{"compound": "C6 Cl6", "space_group": "P2₁/c", "method": "TASK", "remark": "doubtful", "hole mass (harmonic mean over directions) [m_e]": 3.931}
{"compound": "SrClI", "space_group": "C2/m", "system": "on the lattice of CaClI", "method": "r2SCAN+D3(BJ)", "remark": "doubtful", "hole mass (harmonic mean over directions) [m_e]": 1.046}
{"compound": "Al1 La2 Lu1 O6", "space_group": "I4/m", "method": "r2SCAN", "remark": "doubtful", "hole mass (harmonic mean over directions) [m_e]": 1.310}
{"compound": "Cs1 Sc1 Se2", "space_group": "R3̄m", "method": "PBEsol", "hole mass (harmonic mean over directions) [m_e]": 0.373, "shear modulus (Hill average) [GPa]": 25.73, "Young's modulus (Hill average) [GPa]": 64.20, "elastic constant C11 [GPa]": 73.94, "elastic constant C12 [GPa]": 21.64}
{"compound": "Cd3 Mg1 S2 Te2", "space_group": "Pmm2", "system": "+1.6% biaxial strain in the (100) plane", "method": "MN15-L", "remark": "doubtful", "hole mass (harmonic mean over directions) [m_e]": 0.373}
{"compound": "Al4 Ga4 S4 Se1 Te3", "space_group": "P3m1", "system": "-4.5% uniaxial strain along [11-20]", "method": "LDA", "remark": "doubtful", "hole mass (harmonic mean over directions) [m_e]": 0.276}
{"compound": "I1 O6 Sr1 Tl1", "space_group": "P312", "method": "MS2", "remark": "doubtful", "hole mass (harmonic mean over directions) [m_e]": 7.896}
{"compound": "CB4Cl6O", "space_group": "R3m", "method": "GLLB-SC", "remark": "doubtful", "hole mass (harmonic mean over directions) [m_e]": 4.506}
{"compound": "ordered CuI₀.₇₅Cl₀.₂₅", "space_group": "P4̄3m", "system": "-1.5% biaxial strain in the (001) plane, other dimensions held", "method": "r2SCAN", "hole mass (harmonic mean over directions) [m_e]": 0.572, "energy relative to the unstrained cell [meV/atom]": 4.612, "mean in-plane stress, positive in tension [GPa]": -1.618}
{"compound": "S2 Se1 Te3 Zn6", "space_group": "P1", "system": "at 1 GPa", "method": "BEEF-vdW", "hole mass (harmonic mean over directions) [m_e]": 0.278}
{"compound": "Hg3 Pb1 S2 Se2", "space_group": "Pmm2", "system": "Amm2 order", "method": "mTASK", "hole mass (harmonic mean over directions) [m_e]": 1.755}
{"compound": "Na1 O1", "space_group": "Cmce", "method": "LDA", "hole mass (harmonic mean over directions) [m_e]": 2.646, "shear modulus (Hill average) [GPa]": 30.42, "Young's modulus (Hill average) [GPa]": 78.00, "Poisson's ratio (Hill average)": 0.282, "longitudinal speed of sound in a polycrystal [km/s]": 6.136}
{"compound": "Na2SiSe3", "space_group": "Cmc21", "system": "+0.5% biaxial strain in the (001) plane", "method": "r2SCAN", "hole mass (harmonic mean over directions) [m_e]": 1.053, "energy relative to the unstrained cell [meV/atom]": 0.278, "mean in-plane stress, positive in tension [GPa]": 0.313}
{"compound": "Mg2 Pb2 S1 Se3", "space_group": "P4mm", "system": "at 3 GPa", "method": "mTASK", "hole mass (harmonic mean over directions) [m_e]": 0.270}
{"compound": "Ge1 N2 Na2", "space_group": "C2/m", "method": "MGGAC", "remark": "doubtful", "hole mass (harmonic mean over directions) [m_e]": 1.707}
{"compound": "Ni1 O8 Pt3", "space_group": "P3̄m1", "method": "TASK", "hole mass (harmonic mean over directions) [m_e]": 2.337}
{"compound": "Ga1 In1 O4 Zn1", "space_group": "R3m", "system": "+1.5% biaxial strain in the (10-10) plane", "method": "mBJ", "hole mass (harmonic mean over directions) [m_e]": 1.798}
{"compound": "Cl2 Ge2 O2 Zn1", "space_group": "C2/m", "method": "HLE17", "remark": "doubtful", "hole mass (harmonic mean over directions) [m_e]": 2.666}
{"compound": "La2Zr2S7", "space_group": "Fd-3m", "method": "r2SCAN", "remark": "doubtful", "hole mass (harmonic mean over directions) [m_e]": 0.361}
{"compound": "BeHgZn2S3Se", "space_group": "Cm", "method": "r2SCAN", "hole mass (harmonic mean over directions) [m_e]": 0.447}
{"compound": "Ag2 Rb2 Se4 Ti1", "space_group": "C222", "method": "PBEsol", "hole mass (harmonic mean over directions) [m_e]": 0.688, "median energy of the optical transitions [eV]": 4.360}
{"compound": "O6 Sn1 Sr2 Ti1", "space_group": "Fm3̄m", "method": "PBEsol", "remark": "doubtful", "hole mass (harmonic mean over directions) [m_e]": 1.084}
{"compound": "Ba2 Cs1 P2 Rb1", "space_group": "P4̄m2", "method": "r2SCAN", "hole mass (harmonic mean over directions) [m_e]": 1.095, "shear modulus (Hill average) [GPa]": 6.59, "Young's modulus (Hill average) [GPa]": 18.05, "elastic constant C11 [GPa]": 32.40, "elastic constant C12 [GPa]": 23.29}
{"compound": "Ag2 Be1 S1 Si1 Te3", "space_group": "P1", "method": "LDA", "hole mass (harmonic mean over directions) [m_e]": 0.223}